Calculated properties

| crystal | symmetry | functional | result |
|---|---|---|---|
| zinc-blende BeS | - | r²SCAN+rVV10 | electron effective mass for density of states calculations 0.84 mₑ; hole DOS mass 2.27 mₑ; minimum energy separation to the next conduction band for states near the CBM 1.77 eV; minimum directional electron effective mass 0.37 mₑ; electron effective mass in the heaviest direction 0.37 mₑ; energy separation between the CBM and the opposite-spin conduction band edge 0.00 eV |
| Ga2SeS5 | P1 | r²SCAN+rVV10, without spin-orbit coupling, at 300 K | electron effective mass for density of states calculations 1.01 mₑ; hole DOS mass 2.38 mₑ |
| BiGeTe3 | P-31m | r²SCAN+rVV10 | electron effective mass for density of states calculations 0.33 mₑ; hole DOS mass 0.78 mₑ; minimum energy separation to the next conduction band for states near the CBM 0.61 eV; minimum directional electron effective mass 0.18 mₑ; electron effective mass in the heaviest direction 0.22 mₑ; energy separation between the CBM and the opposite-spin conduction band edge 0.00 eV |
| PdSeO4 | C2/c | DFT (r2SCAN) | electron effective mass for density of states calculations 6.83 mₑ; hole DOS mass 6.65 mₑ; minimum energy separation to the next conduction band for states near the CBM 0.00 eV; minimum directional electron effective mass 2.15 mₑ; electron effective mass in the heaviest direction 5.51 mₑ; energy separation between the CBM and the opposite-spin conduction band edge 0.00 eV |
| B3 MgSe | - | r²SCAN+rVV10, without spin-orbit coupling, at 300 K | electron effective mass for density of states calculations 0.22 mₑ; hole DOS mass 4.92 mₑ |
| CaSc2O4 (calcium scandium oxide) | Pnma | r²SCAN+rVV10 | electron effective mass for density of states calculations 1.11 mₑ; hole DOS mass 2.73 mₑ; minimum energy separation to the next conduction band for states near the CBM 0.21 eV; minimum directional electron effective mass 0.64 mₑ; electron effective mass in the heaviest direction 1.94 mₑ; energy separation between the CBM and the opposite-spin conduction band edge 0.00 eV |
| Na2SnTeO6 | P21/c | DFT (r2SCAN) | electron effective mass for density of states calculations 0.49 mₑ; hole DOS mass 7.78 mₑ; minimum energy separation to the next conduction band for states near the CBM 2.45 eV; minimum directional electron effective mass 0.45 mₑ; electron effective mass in the heaviest direction 0.55 mₑ; energy separation between the CBM and the opposite-spin conduction band edge 0.00 eV |
| rhombohedral Al4C3 | R-3m | DFT (r2SCAN) | electron effective mass for density of states calculations 0.99 mₑ; hole DOS mass 3.97 mₑ; minimum energy separation to the next conduction band for states near the CBM 1.11 eV; minimum directional electron effective mass 0.28 mₑ; electron effective mass in the heaviest direction 1.15 mₑ; energy separation between the CBM and the opposite-spin conduction band edge 0.00 eV |
| Mg7SiN6 | Ibam | r²SCAN, without spin-orbit coupling, at 300 K | electron effective mass for density of states calculations 0.28 mₑ; hole DOS mass 1.32 mₑ |
| Sm2(CN2)3 | C2/m | r²SCAN+rVV10, without spin-orbit coupling, at 300 K | electron effective mass for density of states calculations 2.45 mₑ; hole DOS mass 3.62 mₑ |
| Mg2CdS3 (magnesium cadmium sulfide) | Fdd2 | DFT (r2SCAN) | electron effective mass for density of states calculations 0.27 mₑ; hole DOS mass 3.34 mₑ; minimum energy separation to the next conduction band for states near the CBM 0.92 eV; minimum directional electron effective mass 0.26 mₑ; electron effective mass in the heaviest direction 0.28 mₑ; energy separation between the CBM and the opposite-spin conduction band edge 0.00 eV |
| CuTaO3 | C2/m | DFT (r2SCAN) | electron effective mass for density of states calculations 7.63 mₑ; hole DOS mass 17.25 mₑ; minimum energy separation to the next conduction band for states near the CBM 0.28 eV; minimum directional electron effective mass 2.01 mₑ; electron effective mass in the heaviest direction 28.34 mₑ; energy separation between the CBM and the opposite-spin conduction band edge 0.00 eV |
| Ga2TeS2 | I41md | r²SCAN+rVV10, without spin-orbit coupling, at 300 K | electron effective mass for density of states calculations 1.07 mₑ; hole DOS mass 7.42 mₑ |
| 2H-CuAlO2 | P63/mmc | DFT (r2SCAN) | electron effective mass for density of states calculations 0.87 mₑ; hole DOS mass 25.56 mₑ; minimum energy separation to the next conduction band for states near the CBM 1.29 eV; minimum directional electron effective mass 0.40 mₑ; electron effective mass in the heaviest direction 1.35 mₑ; energy separation between the CBM and the opposite-spin conduction band edge 0.00 eV |
| perovskite ErCrO3 | - | r²SCAN+U+rVV10, without spin-orbit coupling, at 300 K | electron effective mass for density of states calculations 3.71 mₑ; hole DOS mass 8.36 mₑ |
| ZrNbO4F | P2221 | r²SCAN+rVV10 | electron effective mass for density of states calculations 4.01 mₑ; hole DOS mass 2.77 mₑ; minimum energy separation to the next conduction band for states near the CBM 0.07 eV; minimum directional electron effective mass 0.92 mₑ; electron effective mass in the heaviest direction 45.28 mₑ; energy separation between the CBM and the opposite-spin conduction band edge 0.00 eV |